Calculated properties

With hybrid DFT (HSE06), we obtain for rhenium replacing magnesium (Re_Mg) in ordered Mg₀.₅Zn₀.₅Se (P-4m2, no. 115) (ordered alloy) (remark: a further charge may be stable) a lower end of the stable charge-state range of 0.00 e.

Calculations on an O atom (bonded to 1 H at 1.00 Å and 2 Al at 1.76 to 1.80 Å; bonded to the added H; 1.2 Å into the amorphous Al2O3 from the interface) at an O vacancy with added H (charge +3; 1.6 Å into the amorphous Al2O3 from the interface) in a stack of amorphous Al₂O₃ on (-201) β-Ga₂O₃ with HSE06 ΔSCF (remark: atoms' shifts narrowly missed their lab check; one small model of the interface; the glass has partly ordered; includes a wider rearrangement of the stack; atoms move off their sites; the passivant doesn't stay bonded at the defect; includes this model's interface dipole) yield a ΔBE of the O 1s level relative to the mean β-Ga₂O₃ line without the defect of 2.68 eV.

Calculations on the hafnium-carbon pair (Hf_Si–C_Si) in beta-Si₃N₄ (P6₃/m, no. 176) (charge +1, spin 1/2, about C1 symmetry, nucleus: C with 3 N at 1.34 to 1.39 Å, part of the defect, 2.67 Å from the atom with the most spin) with hybrid DFT (HSE06) yield a ¹³C hyperfine tensor eigenvalue with the smallest absolute value of -0.61 MHz, a principal ¹³C hyperfine coupling constant of intermediate magnitude of -0.78 MHz, a principal ¹³C hyperfine coupling constant of largest magnitude of 1.61 MHz and a core-polarization contribution to the ¹³C isotropic hyperfine coupling constant of -0.06 MHz.

Calculations on the etch step (*Ge)GeF3 + Br(g) → *Ge• + GeBrF3(g) (Br• breaking the last Ge-Ge back bond; once the site has reacted with 2 F2) on F-terminated Ge(110) with one F per top-layer Ge atom (surface unit cell of 1.36 nm²) with RPBE//r2SCAN+rVV10 (remark: not checked against measurements; other bonds change too; without the halogen atom's spin-orbit coupling) yield an E_rxn, isolated reactants to isolated products of -3.00 eV and a reaction energy to the adsorbed products, referenced to the separated reactants, excluding desorption of -2.47 eV.

Calculations on an O atom (bonded to 1 In and 2 Ga; 2.78 Å from the defect) at interstitial H (charge +1; as a hydroxyl; nearest metals In at 2.6 Å, Ga at 2.7 Å, In at 2.7 Å, In at 2.9 Å and In at 3.0 Å) in In-Ga-Zn oxide (amorphous, 3:1:1 metal atomic ratio) with DFT (r2SCAN) (remark: not checked against measurements; a learned potential made the glass; without the cell's charged background, about 0.2 eV higher per unit of positive charge; with the core hole its sign may differ) yield an initial-state O 1s core-level binding energy shift relative to the O average in the defect-free film of 0.99 eV and a defect-induced initial-state shift in the O 1s binding energy of the same atom of 0.22 eV.

Calculations on an O atom (bonded to 1 Ga and 3 Zn at 1.86 to 2.10 Å) in In-Ga-Zn oxide (amorphous, 1:1:4 metal atomic ratio) (defect-free, melt-quenched sample 5) with r2SCAN with semicore states (remark: such values missed their lab check; a learned potential made the glass) yield a ¹⁷O quadrupole coupling constant (C_Q) of 4.22 MHz.

With RPBE//rev-vdW-DF2, we obtain for adsorbed SiCl₄ on tetragonal MoSi₂(112) (Si termination, 8.1 Cl/nm² preadsorbed) (1.24 nm² surface supercell) (remark: the same calculation in rev-vdW-DF2 missed its lab check on clean surfaces; the surface itself rearranges; the layer has a lower arrangement that the search missed; may include a further rebuilding of the surface) an E_ads (negative if bound) of 0.17 eV and a change in adsorbate binding energy from the clean surface (positive = weakened, negative = strengthened) of -0.05 eV.

Calculations on the reaction Al(CH3COO)* + F* + CH3COOH(g) → Al(CH3COO)2* + HF(g) at a top Al atom (originally bonded to 6 F) on 6-coordinate surface site on α-AlF₃(01-12) (surface unit cell of 1.92 nm²) with RPBE//r2SCAN+rVV10 (remark: not checked against measurements; a state may be metastable) yield a reaction energy ΔE for taking up the ligand of 0.45 eV.